Simulation summary

crystal	symmetry	theory	volume [Å³ per atom]
Mg9Ge2S8	R3m	DFT (r2SCAN)	23
Ta6NbPdSe (tantalum niobium palladium selenide)	P4/nmm	rev-vdW-DF2	18